1. Ga7AlAs8 (space group F-43m), Rh on Al's site, an ordered alloy: DFT-HSE06 (remark: spin-orbit coupling matters here, and is left out; less sure for a partly filled d or f shell; a lower state may be missing) (+1/0) defect level above the top of the valence band 0.50 eV, (+1/0) defect level below the bottom of the conduction band 0.98 eV, (0/-1) defect level above the top of the valence band 0.75 eV, (0/-1) defect level below the bottom of the conduction band 0.73 eV
2. rocksalt magnesium oxide, Ni_Mg, total magnetization (μB): 1 for q = +1, 2 for q = 0: HISS (remark: this method missed its lab check) (+1/0) defect level above the top of the valence band 1.28 eV, (+1/0) defect level below the bottom of the conduction band 6.53 eV
3. alpha-TeO2 (space group P41212), Rh on Te's site: r2SCAN with HSE06 band edges (remark: less sure for a partly filled d or f shell; an unsure finite-size correction; the carriers may be the host's own; a charge may not be stable; the host's gap may be too narrow) (-3/-5) defect level above the top of the valence band 3.56 eV, (-3/-5) defect level below the bottom of the conduction band 0.60 eV
4. β-silicon nitride (space group P6_3/m, no. 176), Hf_Si–Mg_Si center, total magnetization (μB): 1 for q = -1, 0 for q = -2: DD-r2SCAN (-1/-2) defect level above the top of the valence band 2.12 eV, (-1/-2) defect level below the bottom of the conduction band 4.83 eV